First-principles data

Q: What does r2SCAN give for La3Ag2Ga (P-3m1)?
A: The La 5d orbital occupancy per atom is 2.2, the lanthanum 5d band centre (filled states only, Fermi level at zero) is -1.80 eV, the La 4f orbital occupancy per atom is 0.1, the lanthanum 4f band centre (filled states only, Fermi level at zero) is -1.35 eV, the Ag 4d orbital occupancy per atom is 9.7 and the silver 4d band centre (filled states only, Fermi level at zero) is -5.07 eV.

Q: What does r2SCAN give for Zr3RhN (Cmcm)?
A: The Zr 4d orbital occupancy per atom is 2.8, the zirconium 4d band centre (filled states only, Fermi level at zero) is -2.30 eV, the Rh 4d orbital occupancy per atom is 8.3, the rhodium 4d band centre (filled states only, Fermi level at zero) is -3.01 eV, the N 2p orbital occupancy per atom is 4.1 and the nitrogen 2p band centre (filled states only, Fermi level at zero) is -4.81 eV.

Task: estimate the r2SCAN result for Hf₃CAs (Cmcm, #63).
Answer: As 4p orbital occupancy per atom 3.7 and arsenic 4p band centre (filled states only, Fermi level at zero) -4.25 eV

Task: estimate the r2SCAN result for CrPd9In2 (P4/mmm).
Answer: Cr 3d orbital occupancy per atom 4.8, chromium 3d band centre (filled states only, Fermi level at zero) -1.86 eV, Pd 4d orbital occupancy per atom 9.3, palladium 4d band centre (filled states only, Fermi level at zero) -2.62 eV, In 5s orbital occupancy per atom 1.1 and indium 5s band centre (filled states only, Fermi level at zero) -6.00 eV

Q: What does r2SCAN give for Ba₂Cu₂Al₃ (C2/m, #12)?
A: The Ba 5p orbital occupancy per atom is 5.9, the barium 5p band centre (filled states only, Fermi level at zero) is -14.09 eV, the Cu 3d orbital occupancy per atom is 9.7, the copper 3d band centre (filled states only, Fermi level at zero) is -3.46 eV, the Al 3p orbital occupancy per atom is 2.8 and the aluminum 3p band centre (filled states only, Fermi level at zero) is -2.60 eV.

Q: What does r2SCAN give for LiEuGe₂ (Pnma, #62)?
A: The Eu 5d orbital occupancy per atom is 1.7, the europium 5d band centre (filled states only, Fermi level at zero) is -2.79 eV, the Eu 4f orbital occupancy per atom is 6.8, the europium 4f band centre (filled states only, Fermi level at zero) is -0.34 eV, the Ge 4s orbital occupancy per atom is 1.3 and the germanium 4s band centre (filled states only, Fermi level at zero) is -8.35 eV.

Task: estimate the r2SCAN result for K₂ThTeO₆ (Fm-3m, #225).
Answer: Te 5s orbital occupancy per atom 0.7, tellurium 5s band centre (filled states only, valence band top at zero) -8.87 eV, Te 5p orbital occupancy per atom 1.2, tellurium 5p band centre (filled states only, valence band top at zero) -4.83 eV, O 2p orbital occupancy per atom 4.9 and oxygen 2p band centre (filled states only, valence band top at zero) -1.83 eV

Q: What does r2SCAN give for C14 LaOs₂?
A: The La 5d orbital occupancy per atom is 2.4, the lanthanum 5d band centre (filled states only, Fermi level at zero) is -2.82 eV, the La 4f orbital occupancy per atom is 0.3, the lanthanum 4f band centre (filled states only, Fermi level at zero) is -1.75 eV, the Os 5d orbital occupancy per atom is 6.9 and the osmium 5d band centre (filled states only, Fermi level at zero) is -2.63 eV.

Task: estimate the r2SCAN+rVV10 result for Ba₂YGaS₅ (P-1, #2).
Answer: Ba 5p orbital occupancy per atom 6.0, barium 5p band centre (filled states only, valence band top at zero) -11.83 eV, Y 4d orbital occupancy per atom 1.7, Ga 4s orbital occupancy per atom 0.9, gallium 4s band centre (filled states only, valence band top at zero) -7.56 eV and Ga 4p orbital occupancy per atom 1.8

Q: What does r2SCAN give for TiPt₅Si (P4/mmm, #123)?
A: The Ti 3d orbital occupancy per atom is 2.7, the titanium 3d band centre (filled states only, Fermi level at zero) is -3.59 eV, the Pt 5d orbital occupancy per atom is 9.0, the platinum 5d band centre (filled states only, Fermi level at zero) is -4.31 eV, the Si 3p orbital occupancy per atom is 2.9 and the silicon 3p band centre (filled states only, Fermi level at zero) is -5.62 eV.

Task: estimate the r2SCAN+rVV10 result for MnScInTe₃ (P2₁/m, #11).
Answer: Mn 3d orbital occupancy per atom 5.5, manganese 3d band centre (filled states only, valence band top at zero) -3.82 eV, Sc 3d orbital occupancy per atom 1.7, scandium 3d band centre (filled states only, valence band top at zero) -2.62 eV, In 5s orbital occupancy per atom 1.9 and indium 5s band centre (filled states only, valence band top at zero) -3.80 eV

Q: What does r2SCAN+rVV10 give for LaAuBi (R-3m, #166)?
A: The La 5d orbital occupancy per atom is 2.1, the lanthanum 5d band centre (filled states only, Fermi level at zero) is -2.72 eV, the La 4f orbital occupancy per atom is 0.2, the lanthanum 4f band centre (filled states only, Fermi level at zero) is -2.10 eV, the Au 5d orbital occupancy per atom is 9.6 and the gold 5d band centre (filled states only, Fermi level at zero) is -4.94 eV.